DFT results

| Compound | Space group | Case | Method | Remark | Result |
|---|---|---|---|---|---|
| NiCo2Ge2 | P-6m2 | - | r2SCAN | not the ground state | mean density of states in a window of roughly ±0.4 eV centred on EF 0.663 states/eV per atom; near-EF spin polarization -42.36 %; largest local spin magnetic moment μ_spin 1.347 μB |
| C3Si4Sn3 | Cm, no. 8 | - | OFR2 | - | mean density of states in a window of roughly ±0.4 eV centred on EF 0.188 states/eV per atom |
| Ga2PdY | Cmcm, no. 63 | neutral point defect Y_{Pd}, 32-atom cell | r2SCAN | - | mean density of states in a window of roughly ±0.4 eV centred on EF 0.402 states/eV per atom |
| ordered Mg0.875Zn0.125 | P-6m2, no. 187 | - | r2SCAN | doubtful | mean density of states in a window of roughly ±0.4 eV centred on EF 0.304 states/eV per atom |
| L12 Ni3Ge | Pm-3m | - | HSE03 | doubtful: the average over energy may be far from the value at the Fermi level itself, and can even change the other way | mean density of states in a window of roughly ±0.4 eV centred on EF 0.483 states/eV per atom |
| AgF6Te | Fm-3m, no. 225 | neutral point defect Vac_{Ag}, 32-atom cell | r2SCAN | - | mean density of states in a window of roughly ±0.4 eV centred on EF 0.195 states/eV per atom |
| NiTa3 | Pm-3n, no. 223 | neutral point defect Vac_{Ta}, 32-atom cell | PBEsol | - | mean density of states in a window of roughly ±0.4 eV centred on EF 0.883 states/eV per atom |
| ordered Ta5Ge2.5Si0.5 | F222, no. 22 | point defect Zr_{Ta} (4-fold site), 1 in 20 | PBEsol | - | mean density of states in a window of roughly ±0.4 eV centred on EF 0.346 states/eV per atom |